DFT results

Q: What does GGA-PBEsol give for the (010) face of TiSi2-type Al2Ru (d_slab = 6.0 Å)?
A: The work function is 4.79 eV.

Q: What does PBEsol+DMFT give for W substituting for Nb in AlV2Nb [Fm-3m] (substitution level 1/8)?
A: The largest persistent d-electron local moment in the paramagnet is 0.390 Bohr magnetons and the max. d-shell μ_inst is 1.970 Bohr magnetons.

Q: What does GGA-PBEsol give for ordered V3Mo0.5W0.5Mn4 [Fmmm]?
A: The formation enthalpy is -0.21 eV per atom.

Q: What does r²SCAN give for W substituting for Ta in TaBi3O7 [C222_1] (substitution level 1/4)?
A: The computed largest energy gap near the Fermi level is 1.902 eV and the computed gap between the highest occupied and lowest unoccupied levels is 0.432 eV.

Q: What does LDA give for the (110) face of Al3AgY4 [P4/mmm] (d_slab = 12.6 Å)?
A: The density of states N(E) averaged over approximately EF ± 0.2 eV is 0.741 states/eV per atom.

Task: estimate the BEEF-vdW result for the (100) face of Zn4LaMg2 [I4/mmm] (d_slab = 10.4 Å).
Answer: work function 4.21 eV

Q: What does GGA-PBEsol give for the (100) face of YLaBC2 [I4mm] (d_slab = 9.4 Å) (remark: doubtful: the cell's symmetry or starting geometry may have kept it from a lower structure)?
A: The work function is 3.61 eV.

Q: What does r²SCAN give for W substituting for Ti (site 1 of 3) in Ti5C3Si2 MAX phase (substitution level 1/20)?
A: The a-axis length is 3.060 angstrom, the unit-cell parameter c is 45.71 angstrom, the mean dopant-site bond length (CN = 6) is 2.177 angstrom and the lattice volume change on a per-atom basis is -0.265 %.

Task: estimate the GGA-PBEsol result for neutral antisite Rh on the Zr sublattice in RhMoZrHf [F-43m] (relative to the pure elements, supercell of 32 atoms).
Answer: defect formation enthalpy ΔHf 0.95 eV

Q: What does r²SCAN give for Re substituting for Sn in Sn2Fe [I4/mcm] (substitution level 1/16) (remark: not the ground state)?
A: The density of states N(E) averaged over approximately EF ± 0.4 eV is 0.508 states/eV per atom, the spin polarization ratio near the Fermi energy is -20.97 %, the total spin magnetic moment of the cell is 16.21 Bohr magnetons and the maximum spin magnetic moment on a single atom is 2.231 Bohr magnetons.

Q: What does GGA-PBEsol give for the (110) face of Heusler AlRh2Mn (d_slab = 6.3 Å)?
A: The specific surface energy is 2.29 J/m^2.

Task: estimate the optB86b-vdW result for neutral antisite Th on the Ba sublattice in ThBaP2O8 [C2/c] (supercell of 48 atoms).
Answer: computed largest energy gap near the Fermi level 4.580 eV and computed gap between the highest occupied and lowest unoccupied levels 0.132 eV

Q: What does GAM give for the (11-20) surface of MgCd2ZnS4 [R3m] (6.0 Å film) (remark: doubtful: it includes the strain energy of another functional's geometry)?
A: The specific surface energy is 0.44 J/m^2.

Q: What does OFR2 give for neutral antisite Al on the Co sublattice in Al3Co [P6_3/mmc] (supercell of 32 atoms)?
A: The density of states N(E) averaged over approximately EF ± 0.4 eV is 0.330 states/eV per atom.

Task: estimate the r2SCAN+rVV10 result for a sheet of GeSb2Te4 [Pbam] (number of layers: 2).
Answer: ionization potential 4.37 eV

Task: estimate the GGA-PBEsol result for PbSr3Te4 [P4/mmm].
Answer: C13 9.81 GPa, C33 91.85 GPa, C44 12.85 GPa, Voigt-Reuss-Hill Poisson ratio ν_VRH 0.258, longitudinal sound velocity vl (polycrystalline) 3.407 km/s and shear sound speed (polycrystalline) 1.946 km/s